Simulation summary

Q: What does ωB97X-D3(BJ) give for gaseous WI⁻ (quintet, anion of: tungsten monoiodide) (remark: a ground state's spin is unsure)?
A: The zero-point energy is 0.010 eV and the harmonic wavenumber is 168 cm-1.

Q: What does ωB97X-D3(BJ) give for gaseous AuMe(PH3)⁺ (doublet, cation of: methyl(phosphine)gold)?
A: The zero-point energy is 1.664 eV.

Task: estimate the ωB97X-D3(BJ) result for gaseous GaMe2(NiPr2)⁻ (doublet, anion of: (diisopropylamido)dimethylgallium) (remark: the ion is at best metastable).
Answer: zero-point energy 7.215 eV

Q: What does ωB97X-D3(BJ) give for gaseous HfCl2I⁺ (singlet, cation of: dichloroiodohafnium)?
A: The zero-point energy is 0.087 eV.

Task: estimate the ωB97X-D3(BJ) result for gaseous Fe(OH)(Me-amd)⁺ (sextet, cation of: (N,N'-dimethylacetamidinato)(hydroxo)iron).
Answer: zero-point energy 3.926 eV

Task: estimate the ωB97X-D3(BJ) result for gaseous WCl5(SH) (name: pentachloro(sulfanyl)tungsten).
Answer: zero-point energy 0.471 eV, lowest harmonic wavenumber 37 cm-1 and highest harmonic wavenumber 2757 cm-1

Q: What does ωB97X-D3(BJ) give for gaseous ReBr5⁻ (quartet, anion of: rhenium pentabromide)?
A: The zero-point energy is 0.111 eV, the lowest harmonic wavenumber is 35 cm-1 and the highest harmonic wavenumber is 280 cm-1.

Task: estimate the ωB97X-D3(BJ) result for gaseous HOCl⁻ (doublet, in loosely held pieces, anion of: hypochlorous acid).
Answer: zero-point energy 0.280 eV

Task: estimate the ωB97X-D3(BJ) result for gaseous IrH2F⁻ (doublet, anion of: fluorodihydridoiridium).
Answer: zero-point energy 0.385 eV

Q: What does ωB97X-D3(BJ) give for gaseous IrH2⁻ (singlet, anion of: iridium dihydride) (remark: a ground state's spin is unsure)?
A: The zero-point energy is 0.323 eV.

Task: estimate the ωB97X-D3(BJ) result for gaseous TaCl4Br⁻ (doublet, anion of: bromotetrachlorotantalum).
Answer: zero-point energy 0.147 eV, lowest harmonic wavenumber 47 cm-1 and highest harmonic wavenumber 373 cm-1

Task: estimate the ωB97X-D3(BJ) result for gaseous Zr(OiPr) (name: isopropoxozirconium).
Answer: zero-point energy 2.680 eV

Task: estimate the ωB97X-D3(BJ) result for gaseous SbMe2⁻ (singlet, anion of: dimethylantimony).
Answer: zero-point energy 1.933 eV

Q: What does ωB97X-D3(BJ) give for gaseous GaBr3 (name: gallium tribromide)?
A: The zero-point energy is 0.078 eV.

Q: What does ωB97X-D3(BJ) give for gaseous Zr(OtBu)⁺ (triplet, cation of: (tert-butoxo)zirconium)?
A: The zero-point energy is 3.436 eV.

Task: estimate the ωB97X-D3(BJ) result for gaseous Sn(OtBu) (name: (tert-butoxo)tin).
Answer: zero-point energy 3.418 eV

Task: estimate the ωB97X-D3(BJ) result for gaseous AuF3⁺ (doublet, cation of: gold trifluoride).
Answer: zero-point energy 0.163 eV

Task: estimate the ωB97X-D3(BJ) result for gaseous CoHCl2⁺ (quartet, rearranged, cation of: dichlorohydridocobalt).
Answer: zero-point energy 0.270 eV

Q: What does ωB97X-D3(BJ) give for gaseous ZnCl2(NCMe) (name: (acetonitrile)dichlorozinc)?
A: The zero-point energy is 1.346 eV.

Task: estimate the ωB97X-D3(BJ) result for gaseous Y(MeCp)⁺ (doublet, cation of: (methylcyclopentadienyl)yttrium).
Answer: zero-point energy 3.061 eV

Q: What does ωB97X-D3(BJ) give for gaseous B(CF3)⁻ (doublet, anion of: (trifluoromethyl)boron)?
A: The zero-point energy is 0.363 eV, the lowest harmonic wavenumber is 188 cm-1 and the highest harmonic wavenumber is 1162 cm-1.

Q: What does ωB97X-D3(BJ) give for gaseous SeH(NMe2)⁻ (doublet, in loosely held pieces, anion of: (dimethylamido)hydridoselenium)?
A: The zero-point energy is 2.306 eV.

Q: What does ωB97X-D3(BJ) give for gaseous RuH2(CO)2⁻ (doublet, anion of: dicarbonyldihydridoruthenium)?
A: The zero-point energy is 0.785 eV, the lowest harmonic wavenumber is 76 cm-1 and the highest harmonic wavenumber is 2042 cm-1.

Q: What does ωB97X-D3(BJ) give for gaseous CH2SiH3⁻ (singlet, anion of: silylmethyl radical)?
A: The zero-point energy is 1.244 eV, the lowest harmonic wavenumber is 206 cm-1 and the highest harmonic wavenumber is 3154 cm-1.